Calculated properties

LiCuSe (P63/mmc)
functional: DFT (PBEsol)
m_e*: 0.08 m_0

Nb2V2C3 (C2/m)
functional: DFT (r2SCAN)
E_form: -0.71 eV per atom

rhombohedral graphite (C) (R-3m), +2% strain along the [0001] axis, no transverse cell relaxation
functional: WC
calculated E_gap: 0.00 eV
lab value: unstrained C (phase not stated): band gap = 5.5 eV (293 K, insulating carbon)

InSnO3 (P-31m), biaxial ε_∥ = -2.4%, (0001) plane
functional: WC
calculated direct gap E_g,dir: 1.354 eV

ordered In0.5Ga0.5N (R3m), under +2.4% shear between [11-20] and [1-100]
functional: DFT (r2SCAN)
E_strain: 2.056 meV/atom
stress in shear: 2.023 GPa

LiNCO (R3m)
functional: vdW-DF-cx
remark: doubtful
directional harmonic mean hole mass ⟨1/m_h*⟩⁻¹: 2.041 m_0

C8H9NO (P-1)
functional: evGW0@r²SCAN
calculated E_gap: 6.27 eV

BaAsO3 (Fm-3m)
functional: rSCAN
remark: doubtful: it includes the strain energy of another functional's geometry
E_form: -2.07 eV per atom

WC-type MoP
functional: r²SCAN+D3(BJ)
DOS within ~0.2 eV of E_F: 0.364 states/eV per atom
⟨v_F⟩: 6.516 10⁵ m/s

FePd3 (Pmmn), ↑↓↑↓ spin order
functional: SOGGA
maximum local spin moment: 3.218 μ_B
relative energy ΔE (FM start = 0): 161.4 meV per Fe atom
lab value: FePd3 (Cu3Au type, Pm-3m): ordered moment = 2.86 μB (for Fe)

MoSbF6 (P3)
functional: PBEsol+DMFT
remark: not the ground state
max. long-lived d moment (PM state): 2.874 μ_B
maximum equal-time d-shell moment: 2.967 μ_B

InGa3P2Sb2 (Cmm2)
functional: MACE-MPA-0 (machine-learned potential)
remark: without LO-TO splitting
highest Γ-point phonon frequency: 321 cm^-1

Cs4MgCdSn2 (C2/m), C2/m site ordering, fraction of unlike pairs = 33%
functional: r²SCANh
remark: doubtful: it includes the strain energy of another functional's geometry
energy difference ΔE with respect to the C2/m arrangement having 100% dissimilar-atom pairs: -9.277 meV/atom

Li2MgCdSb2 (P-4m2)
functional: DFT (PBEsol)
cell volume per atom: 24.1 Å³ per atom

Sr2Y2O5 (P4/mmm)
functional: vdW-DF2
remark: doubtful: it includes the strain energy of another functional's geometry
E_form: -3.46 eV per atom

Hf2SnS5Se (P3m1), biaxial ε_∥ = +3%, (0001) plane
functional: TASK
m_e*: 0.63 m_0

Mn3Ir (I4/mmm), +2.4% biaxial strain in the (001) plane
functional: DFT (r2SCAN)
remark: doubtful
DOS within ~0.2 eV of E_F: 0.733 states/eV per atom
spin polarization near E_F: -20.35 %
maximum local spin moment: 3.191 μ_B
lab value: unstrained Mn3Ir (L12 (AuCu3 type), Pm-3m): ordered moment = 2.6 μB (for Mn)

MnRh2Al4 (P4/mmm)
functional: r²SCAN+SOC
magnetization M: 0.00 μB/atom

AsCl3 (R-3), at 2 gigapascals
functional: r²SCAN+D3(BJ)
remark: without LO-TO splitting
highest Γ-point phonon frequency: 391 cm^-1

NiPt6In (P4/mmm)
functional: PET-OMat-S (machine-learned potential)
remark: without LO-TO splitting
highest Γ-point phonon frequency: 188 cm^-1

Ni3AuSn2 (P6/mmm), P6/mmm site ordering, fraction of unlike pairs = 67%
functional: M06-SX
DOS within ~0.4 eV of E_F: 0.339 states/eV per atom

Ag3Au3O4 (R-3m), +2.4% [0001] uniaxial strain
functional: MACE-MPA-0 (machine-learned potential)
cell volume per atom: 17.7 Å³ per atom

Li6Ba4TaNbN8 (C2)
functional: LC-ωPBE
calculated E_gap: 8.65 eV

C5H10N2Te2 (C2/c)
functional: DFT-LDA
m_e*: 2.12 m_0